Calculated properties

r2SCAN+D4 gives GaSbSe [P3m1] an E_f of -0.28 eV/atom.
DFT-r2SCAN predicts that Hf2Sn4Nb2O13 [No. 1] has an E_f of -2.55 eV/atom.
r2SCAN+U predicts that CuMn2WO6 [P1] has an E_f of -1.85 eV/atom.
r2SCAN+rVV10 gives ScCoBi7 [P3] an E_f of -0.11 eV/atom.